Simulation summary

crystal  symmetry  method  remark  result
Y3AlSi3  Cmcm  r2SCAN  -  ΔHf -0.8 eV per atom
K3Na2InO4  P2_1/c  r2SCAN  -  bulk modulus B0 45 GPa
Cs3KCd2F9  P-3m1  HSE06  -  highest Cd on-site moment magnitude within atom-centered spheres 0.11 μ_B; highest F on-site moment magnitude within atom-centered spheres 0.11 μ_B
YMg14Al  Amm2  r2SCAN  -  absorption cross section per unit volume of a small sphere in water from 400 to 700 nm 9.2 μm²/μm³; absorption cross section per unit volume of a small sphere in water from 700 to 1350 nm 1.8 μm²/μm³
In2CrTe4  P-3m1  r2SCAN+rVV10  -  average Bader volume per In atom 25.0 Å³; average Bader volume per Cr atom 14.0 Å³; average Bader volume per Te atom 41.6 Å³
Ir4InB4  P4_2/n  r2SCAN  -  ε″ (interband, 3 eV) 16; ε″ (interband, 5 eV) 9.9
K3Dy2HoS6  C2/m  r2SCAN+rVV10  4f levels left out  distance to the convex hull 0.0 meV/atom; mass density 4.38 g/cc
TiSbS2  R-3m  r2SCAN  -  average volume per atom 21 Å³/atom
Cd(NH2)I  Pmma  r2SCAN  -  r2SCAN band gap without spin-orbit coupling 2.81 eV
Ba2As  I4/mmm  r2SCAN+rVV10  -  C11 51.9 GPa; C12 6.8 GPa; C13 19.8 GPa; C33 77.6 GPa; C44 12.4 GPa; C66 20.5 GPa
MnRhTiTe4  P1  r2SCAN  -  ωp 1.59 eV; vF,rms 2.59 ×10⁵ m/s; bulk resistivity × electron mean free path 53.5 ×10⁻¹⁶ Ω m²; lowest plasma frequency ωp 1.17 eV; plasma frequency along the direction where it is highest 1.86 eV; product of resistivity and electron mean free path along the most favourable axis 41.5 ×10⁻¹⁶ Ω m²
SrSnB12  Fm-3m  r2SCAN  -  number of electrons in occupied 5s states per Sn atom 1.9; centre of gravity of the occupied Sn 5s states with respect to the top of the valence band -5.02 eV; number of electrons in occupied 5p states per Sn atom 1.0; centre of gravity of the occupied Sn 5p states with respect to the top of the valence band -5.32 eV; number of electrons in occupied 2p states per B atom 2.5; centre of gravity of the occupied B 2p states with respect to the top of the valence band -4.48 eV